Computed values

Task: estimate the PBEsol on HSE06 geometries result for a Cl atom occupying an As lattice site (Cl_{As}) in zinc-blende GaAs (charge +1, spin 1/2, about C3v symmetry, nucleus: As with 4 Ga at 2.44 to 2.46 Å, 2.46 Å from the atom with the most spin, mean of 3 alike) (remark: this charge is never the stable one; the isotropic part lacks core polarization; in a test radical the isotropic part was over 25% off the all-electron value).
Answer: Fermi contact hyperfine constant of ⁷⁵As 87.4 MHz and axial component T of the As-75 hyperfine tensor (A∥ = a_iso + 2T) 11.4 MHz